DFT results

Task: estimate the DFT-r2SCAN result for the rubidium silver thorium oxide Rb2Ag2ThO4 in C2/m (on the lattice of Rb2Na2ThO4).
Answer: static dielectric constant 11.8

Task: estimate the DFT-PBEsol result for Cs3SO4F in P-43m.
Answer: static dielectric constant 7.2